Simulation summary

tetragonal CdAsP [P4₁2₁2, no. 92] by HSE06 -> calculated least direct gap 2.17 eV, density 4.72 g/cm³, energy above competing phases 22 meV/atom
rhombohedral ordered Hg₀.₂Zn₀.₈Te [R3m, no. 160] by HSE06+D3 -> calculated least direct gap 1.46 eV, density 6.36 g/cm³, energy above competing phases 12 meV/atom
monoclinic Cd₃Te₂S [Cc, no. 9] by HSE06 -> calculated least direct gap 1.49 eV
HfZrCl8 [C2] by r2SCAN -> calculated least direct gap 3.67 eV, calculated band gap with spin-orbit coupling 3.56 eV